First-principles data

| Compound | Symmetry | Case | Method | Remark | Result | expt. |
|---|---|---|---|---|---|---|
| tetragonal HfPd5Cu2 (100) | I4/mmm, tetragonal | 4.0 Å slab | HSE06 | doubtful: it includes the strain energy of another functional's geometry | surface energy per unit area 1.62 J/m^2 | - |
| rhombohedral Cs3GaF6 (11-20) | R-3, rhombohedral | 10.1 Å slab | HSE06 | doubtful: the cells may differ in a second way, such as a distortion that only some of them made, so their differences needn't come from the stated change | theoretical minimum direct band gap 7.179 eV | - |
| AlB2-type manganese diboride | - | Mg substitutional on Mn (MgMn), sublattice concentration 1/8 | PBEsol | - | substitution energy 1.28 eV | - |
| monoclinic Pd4AuSn | C2/m, monoclinic | - | HSE06 | - | theoretical energy gap 0.00 eV | - |
| RbInBiH | R3m | Sb substituting for Bi, 1 in 8 | HSE06 | - | theoretical largest gap near EF 0.457 eV; theoretical electronic gap between occupied and empty levels 0.457 eV | - |
| trigonal nickel monoaluminide (NiAl) | P3m1, trigonal | - | LDA | doubtful: it includes the strain energy of another functional's geometry | ΔEf -0.27 eV/atom | NiAl (Pm-3m): formation enthalpy -117.6 kJ/mol (298 K) |
| CePtIn | P-62m | (10-10) surface, 6.5 Å film | HSE06 | - | average DOS within approximately ±0.2 eV of the Fermi level 0.865 states/eV per atom | - |
| orthorhombic V2RhPt5 | Pbam, orthorhombic | Ni substitutional on Pt (Ni_Pt) (site 1 of 3), sublattice concentration 1/20 | r2SCAN | doubtful | unit-cell edge length a 5.476 Å; cell parameter along the b axis 10.97 Å; unit-cell parameter c 3.849 Å; average nearest-neighbor distance at the 12-coordinate dopant site 2.695 Å; relative change in mean atomic volume -0.859 % | - |
| ZrIrSi | - | (100) film, about 13 Å thick, with Ge for the outermost Si | PBEsol | - | average DOS within approximately ±0.2 eV of the Fermi level 0.672 states/eV per atom | - |
| Pd2GeO6 | - | N substituting for O (next to 2 Ge and 1 Pd) in a sheet, 1 in 30 | HSE06 | - | theoretical largest gap near EF 3.051 eV; theoretical electronic gap between occupied and empty levels 3.051 eV; net magnetic moment of the simulation cell (spin only) 1 μ_B; maximum local spin moment 0.693 μ_B | - |
| La2CoNiO5 | P-1 | - | PBEsol | doubtful | ΔEf -2.27 eV/atom | - |
| In8P5As2Sb | Amm2 | - | HSE06 | - | ΔEf -0.31 eV/atom | - |
| tetragonal BaIr2BP | I4mm, tetragonal | neutral missing P atom (VP), 25-atom simulation cell | r2SCAN | - | average DOS within approximately ±0.4 eV of the Fermi level 0.373 states/eV per atom | - |
| monoclinic MgCu9In2 | C2/m, monoclinic | neutral B interstitial defect (B_i), 36-atom simulation cell | r2SCAN | - | average DOS within approximately ±0.4 eV of the Fermi level 0.332 states/eV per atom | - |
| trigonal IrAg2CuAl4 | P3m1, trigonal | neutral Ag antisite on the Al site (AgAl) (next to 3 Ir), 32-atom simulation cell | TM | - | average DOS within approximately ±0.4 eV of the Fermi level 0.268 states/eV per atom | - |
| FeCo3 | I4/mmm | (100) surface, 3.5 Å film | r2SCAN | - | surface energy per unit area 2.46 J/m^2 | - |
| tetragonal Co4Ru3Ni | P-4m2, tetragonal | - | HSE06 | - | average DOS within approximately ±0.4 eV of the Fermi level 0.403 states/eV per atom; spin polarisation of the electronic states near the Fermi level -25.50 %; maximum local spin moment 2.114 μ_B | - |
| orthorhombic yttrium orthoaluminate (YAlO3) | Pmc2_1, orthorhombic | (010) surface, 11.3 Å slab | HSE06 | - | surface energy per unit area 1.32 J/m^2 | - |
| RuIr4 | I4/m | (110) surface, 12.8 Å film | r2SCAN | - | surface energy per unit area 3.45 J/m^2 | - |
| monoclinic MgZr3Ni8 | Cm, monoclinic | neutral Mg antisite on the Zr site (MgZr) (next to 1 Mg, 12 Ni and 3 Zr), 36 atoms per supercell, pure elements as reference | PBEsol | doubtful: it relaxed to a cell whose proportions differ from the given one's by over 8% | ΔEf 0.76 eV | - |
| TiMoVO6 | P42nm | (100) surface, 7.0 Å film | r2SCAN | - | surface energy per unit area 0.76 J/m^2 | - |
| Ca2PbBr6 | - | neutral missing Ca atom (VCa) in a sheet, 27-atom simulation cell | HSE06 | - | theoretical largest gap near EF 3.067 eV; theoretical electronic gap between occupied and empty levels 1.227 eV | - |
| orthorhombic Mg2Pt3Al (010) | Cmmm, orthorhombic | 12.3 Å slab | LDA | - | WF 4.58 eV | - |
| cubic MoPd12 (001) | Im-3, cubic | 7.3 Å slab | PBEsol | - | average DOS within approximately ±0.2 eV of the Fermi level 1.156 states/eV per atom | - |